Simulation summary

DFT-PBE predicts that SiO2 (P6222) (+2.4% biaxial strain in the (0001) plane) has a static dielectric constant of 4.5. Experimentally, unstrained SiO2 (amorphous, fused silica) has a static permittivity of 3.78.
DFT-PBE predicts that lanthanum oxide (No. 191) (started as P-62m) has a static dielectric constant of 22.5. In experiments on La2O3 (phase not stated), the static permittivity is 30 (gate dielectric material).
DFT-r2SCAN gives Ge5SiN8 (I-4) (+4.5% shear strain between [100] and [001]) a static dielectric constant of 10.7.
PBE+D3 gives rock-salt aluminum nitride a static dielectric constant of 18.3. As measured, AlN (P63mc) has a static permittivity of 9 (approximate).
DFT-PBEsol predicts that Al3YO6 (No. 148) has a static dielectric constant of 11.3.
PBE+D3(BJ) gives beta-hafnium nitride chloride (+1.5% biaxial strain in the (0001) plane) a static dielectric constant of 11.1.
DFT-r2SCAN predicts that RbInS2 (I4/mcm) has a static dielectric constant of 7.7.
DFT-r2SCAN gives trirutile lithium hexafluorotitanate (-1.5% uniaxial strain along [100]) a static dielectric constant of 8.4.